Computed values

triclinic BiIn₂Mg₂ [P1̄]; r²SCAN+rVV10; imaginary part of the interband dielectric function at 0.5 eV 71; imaginary part of the interband dielectric function at 0.75 eV 68; imaginary part of the interband dielectric function at 1 eV 63; imaginary part of the interband dielectric function at 1.25 eV 48; imaginary part of the interband dielectric function at 1.5 eV 42; imaginary part of the interband dielectric function at 2 eV 27
La3Ni4Ge2 [C2/m]; r²SCAN; imaginary part of the interband dielectric function at 0.5 eV 76; imaginary part of the interband dielectric function at 0.75 eV 46; imaginary part of the interband dielectric function at 1 eV 35; imaginary part of the interband dielectric function at 1.25 eV 34; imaginary part of the interband dielectric function at 1.5 eV 26; imaginary part of the interband dielectric function at 2 eV 16
orthorhombic Y₃S₄ [Cmmm]; r²SCAN; imaginary part of the interband dielectric function at 0.5 eV 0.45; imaginary part of the interband dielectric function at 0.75 eV 0.21; imaginary part of the interband dielectric function at 1 eV 0.13; imaginary part of the interband dielectric function at 1.25 eV 0.10; imaginary part of the interband dielectric function at 1.5 eV 0.11; imaginary part of the interband dielectric function at 2 eV 0.59
orthorhombic Ag₁₀LaSr [Pmmm]; r²SCAN; imaginary part of the interband dielectric function at 3 eV 3.4; imaginary part of the interband dielectric function at 5 eV 5.1
monoclinic SnIn₃Ir₂Sr₂ [Cm]; r²SCAN; imaginary part of the interband dielectric function at 3 eV 11; imaginary part of the interband dielectric function at 5 eV 5.9
orthorhombic CoVTi [Amm2]; r²SCAN; imaginary part of the interband dielectric function at 3 eV 23; imaginary part of the interband dielectric function at 5 eV 9.6
VMo2Cr [F-43m]; r²SCAN; imaginary part of the interband dielectric function at 0.5 eV 70; imaginary part of the interband dielectric function at 0.75 eV 48; imaginary part of the interband dielectric function at 1 eV 28; imaginary part of the interband dielectric function at 1.25 eV 27; imaginary part of the interband dielectric function at 1.5 eV 34; imaginary part of the interband dielectric function at 2 eV 35
monoclinic SnPdTe₄ [P2/m]; r²SCAN+rVV10; imaginary part of the interband dielectric function at 3 eV 6.1; imaginary part of the interband dielectric function at 5 eV 5.1
BaPd5Sb2 [Immm]; r²SCAN; imaginary part of the interband dielectric function at 0.5 eV 81; imaginary part of the interband dielectric function at 0.75 eV 31; imaginary part of the interband dielectric function at 1 eV 23; imaginary part of the interband dielectric function at 1.25 eV 19; imaginary part of the interband dielectric function at 1.5 eV 17; imaginary part of the interband dielectric function at 2 eV 14
HP-SnPtLa; r²SCAN; imaginary part of the interband dielectric function at 0.5 eV 24; imaginary part of the interband dielectric function at 0.75 eV 23; imaginary part of the interband dielectric function at 1 eV 21; imaginary part of the interband dielectric function at 1.25 eV 27; imaginary part of the interband dielectric function at 1.5 eV 29; imaginary part of the interband dielectric function at 2 eV 23
Ca2IrZn3Ge4 [P-4m2]; r²SCAN; imaginary part of the interband dielectric function at 3 eV 13; imaginary part of the interband dielectric function at 5 eV 9.0
tetragonal Zn₂AuRh [P4/mmm]; r²SCAN; imaginary part of the interband dielectric function at 3 eV 7.8; imaginary part of the interband dielectric function at 5 eV 7.6
orthorhombic Pt₈Y₂As [Amm2]; r²SCAN; imaginary part of the interband dielectric function at 0.5 eV 80; imaginary part of the interband dielectric function at 0.75 eV 55; imaginary part of the interband dielectric function at 1 eV 50; imaginary part of the interband dielectric function at 1.25 eV 43; imaginary part of the interband dielectric function at 1.5 eV 32; imaginary part of the interband dielectric function at 2 eV 21
hexagonal Sn₂Hf₆B [P6̄2m]; r²SCAN; imaginary part of the interband dielectric function at 3 eV 11; imaginary part of the interband dielectric function at 5 eV 7.4
tetragonal Ga₂AgNb [P4/mmm]; r²SCAN; imaginary part of the interband dielectric function at 0.5 eV 21; imaginary part of the interband dielectric function at 0.75 eV 19; imaginary part of the interband dielectric function at 1 eV 12; imaginary part of the interband dielectric function at 1.25 eV 11; imaginary part of the interband dielectric function at 1.5 eV 14; imaginary part of the interband dielectric function at 2 eV 15
orthorhombic Y₄Ge₂C [Cmce]; r²SCAN; imaginary part of the interband dielectric function at 3 eV 10; imaginary part of the interband dielectric function at 5 eV 7.7
rhombohedral CuRhNiBa [R3m]; r²SCAN; imaginary part of the interband dielectric function at 3 eV 12; imaginary part of the interband dielectric function at 5 eV 4.6
tetragonal ZnMoTi₂ [P4/mmm]; r²SCAN; imaginary part of the interband dielectric function at 3 eV 22; imaginary part of the interband dielectric function at 5 eV 8.1
Sc3O2Se2 [C2/m]; r²SCAN; imaginary part of the interband dielectric function at 0.5 eV 17; imaginary part of the interband dielectric function at 0.75 eV 5.6; imaginary part of the interband dielectric function at 1 eV 4.8; imaginary part of the interband dielectric function at 1.25 eV 3.4; imaginary part of the interband dielectric function at 1.5 eV 3.1; imaginary part of the interband dielectric function at 2 eV 1.5
monoclinic Ga₂Ni₄LaCa₂ [C2/m]; r²SCAN; imaginary part of the interband dielectric function at 0.5 eV 75; imaginary part of the interband dielectric function at 0.75 eV 40; imaginary part of the interband dielectric function at 1 eV 28; imaginary part of the interband dielectric function at 1.25 eV 20; imaginary part of the interband dielectric function at 1.5 eV 18; imaginary part of the interband dielectric function at 2 eV 15
hexagonal Al₇Ir₅Ca₆ [P6₃/mcm]; r²SCAN; imaginary part of the interband dielectric function at 0.5 eV 75; imaginary part of the interband dielectric function at 0.75 eV 44; imaginary part of the interband dielectric function at 1 eV 28; imaginary part of the interband dielectric function at 1.25 eV 18; imaginary part of the interband dielectric function at 1.5 eV 16; imaginary part of the interband dielectric function at 2 eV 15
orthorhombic InCu₃La₂ [Fmmm]; r²SCAN; imaginary part of the interband dielectric function at 0.5 eV 102; imaginary part of the interband dielectric function at 0.75 eV 59; imaginary part of the interband dielectric function at 1 eV 36; imaginary part of the interband dielectric function at 1.25 eV 25; imaginary part of the interband dielectric function at 1.5 eV 20; imaginary part of the interband dielectric function at 2 eV 8.8
SrMgAu5 [I-4m2]; r²SCAN; imaginary part of the interband dielectric function at 3 eV 6.8; imaginary part of the interband dielectric function at 5 eV 4.8
Ba2Pd6AgGe [C2/m]; r²SCAN; imaginary part of the interband dielectric function at 3 eV 11; imaginary part of the interband dielectric function at 5 eV 4.2